Calculated properties

When Mn$_{2}$Nb$_{5}$Ta$_{5}$ in #47 ((1,1) superlattice) is calculated with r2SCAN meta-GGA, the mean Ta–neighbor distance (14 nearest neighbors) is 2.989 angstrom.